DFT results

## Co6Ge3MgSi3 [P-6m2, hexagonal]
PET-OMat-S (machine-learned potential) results
lowest zone-centre optic mode frequency (negative when imaginary): -103.9 cm⁻¹

## Cr2In [I4/mmm, tetragonal]
SevenNet-l3i5 (machine-learned potential) results
lowest zone-centre optic mode frequency (negative when imaginary): -94.15 cm⁻¹